Simulation summary

HSE06 predicts that SiO$_{2}$ [I$\bar{4}$2d] (+3% [110] uniaxial strain) has a calculated bandgap energy of 7.45 eV. When unstrained SiO2 (phase not stated) is measured, the band gap is 8.8 eV (approximate value).
LDA (VWN) predicts that ZrNi$_{3}$Si$_{2}$ [P6/mmm] has a calculated bandgap energy of 0.00 eV.